{"compound": "tetragonal La2Cr4SiGe3C2", "space_group": "#107", "method": "MACE-MPA-0 (machine-learned potential)", "LaCr2Si2C–LaCr2Ge2C mixing energy (P4/mmm endmembers as reference) [meV/atom]": 2.185}
{"compound": "LaCr2SiGeC", "space_group": "P4mm", "method": "MACE-MPA-0 (machine-learned potential)", "LaCr2Si2C–LaCr2Ge2C mixing energy (P4/mmm endmembers as reference) [meV/atom]": 3.128}